First-principles data

r2SCAN meta-GGA run on HfNb2C2 (hafnium niobium carbide) (Immm, #71) finished: bulk modulus B0 = 214 GPa
r2SCAN meta-GGA run on intermetallic Pt4Zn3Ga (I4/mmm, #139) finished: bulk modulus B0 = 199 GPa
r2SCAN meta-GGA run on SrPdAuGe2 (strontium palladium gold germanide) (I-4m2, #119) finished: bulk modulus B0 = 84 GPa
r2SCAN+rVV10 run on La6GaSb2 (lanthanum gallium antimonide) (P-62m, #189) finished: bulk modulus B0 = 49 GPa
r2SCAN meta-GGA run on UPtGe (uranium platinum germanide) (Pnma, #62) finished: bulk modulus B0 = 120 GPa
r2SCAN meta-GGA run on Pt3Te2 (platinum telluride) (C2/c, #15) finished: bulk modulus B0 = 139 GPa
r2SCAN+rVV10 run on Sn2Zn2Sb3As (C2, #5) finished: bulk modulus B0 = 53 GPa
r2SCAN meta-GGA run on rock-salt AgBr (Fm-3m, #225) finished: bulk modulus B0 = 46 GPa; vs lab value: bulk modulus = 40.6 GPa (rock salt, 298 K, adiabatic, ultrasonic pulse)
r2SCAN meta-GGA run on intermetallic YNb2Pd9 (I4/mmm, #139) finished: bulk modulus B0 = 178 GPa
r2SCAN meta-GGA run on CaY3Se4 (calcium yttrium selenide) (Cmmm, #65) finished: bulk modulus B0 = 76 GPa
r2SCAN meta-GGA run on intermetallic Ca4IrAu (C2/c, #15) finished: bulk modulus B0 = 37 GPa
r2SCAN meta-GGA run on intermetallic LuAu4 (I4/m, #87) finished: bulk modulus B0 = 135 GPa